compound, space group, case, functional, result
NbCu4, "I4/m, tetragonal", -, HSE, density of electronic states g(E) within roughly 0.2 eV on either side of the Fermi level 0.507 states/eV per atom
YAg2, "I4/mmm, tetragonal", -, MS2, density of electronic states g(E) within roughly 0.2 eV on either side of the Fermi level 0.392 states/eV per atom; mean magnitude of the group velocity on the Fermi surface 5.848 10⁵ m/s
HfSi2, P6222, -, LDA (VWN), density of electronic states g(E) within roughly 0.2 eV on either side of the Fermi level 0.355 states/eV per atom
W5Ag, "Cmmm, orthorhombic", -, r²SCAN, density of electronic states g(E) within roughly 0.2 eV on either side of the Fermi level 0.786 states/eV per atom
MgLuPdAg, "F-43m, cubic", -, HSE, density of electronic states g(E) within roughly 0.2 eV on either side of the Fermi level 0.523 states/eV per atom; mean magnitude of the group velocity on the Fermi surface 7.737 10⁵ m/s
Hf2ZnN, "P63/mmc, hexagonal", 6 GPa, rev-vdW-DF2, density of electronic states g(E) within roughly 0.2 eV on either side of the Fermi level 0.392 states/eV per atom
ScRuNiAl, "F-43m, cubic", -, DFT-LDA, density of electronic states g(E) within roughly 0.2 eV on either side of the Fermi level 0.261 states/eV per atom; mean magnitude of the group velocity on the Fermi surface 3.555 10⁵ m/s
CuAsTe, "P-3m1, trigonal", -, WC, density of electronic states g(E) within roughly 0.2 eV on either side of the Fermi level 0.341 states/eV per atom
LaAl2Si2, P-3m1, -, r²SCAN, density of electronic states g(E) within roughly 0.2 eV on either side of the Fermi level 0.364 states/eV per atom; orientationally averaged unscreened plasma frequency 4.353 eV; ab-plane unscreened plasma frequency 5.142 eV; Drude plasma frequency for light polarized along c 1.995 eV; ρ_0λ averaged over transport directions 17.90 10⁻¹⁶ Ω m²; ρλ perpendicular to the c-axis 13.08 10⁻¹⁶ Ω m²
TaHfMoRh, "P4mm, tetragonal", with the lattice vectors of TaNbMoRh, r²SCAN, density of electronic states g(E) within roughly 0.2 eV on either side of the Fermi level 0.489 states/eV per atom; orientationally averaged unscreened plasma frequency 3.777 eV; ab-plane unscreened plasma frequency 4.162 eV; Drude plasma frequency for light polarized along c 2.856 eV; ρ_0λ averaged over transport directions 19.30 10⁻¹⁶ Ω m²; ρλ perpendicular to the c-axis 15.44 10⁻¹⁶ Ω m²
MgPd2In, "Fm-3m, cubic", -, r2SCAN+SOC, density of electronic states g(E) within roughly 0.2 eV on either side of the Fermi level 0.362 states/eV per atom
TiSnSe4, "C2/m, monoclinic", "+2.4% (100) biaxial strain, out-of-plane dimension fixed", HSE06+D3(BJ), density of electronic states g(E) within roughly 0.2 eV on either side of the Fermi level 0.124 states/eV per atom; E_strain 12.10 meV atom⁻¹; mean in-plane stress (negative in compression) 3.364 GPa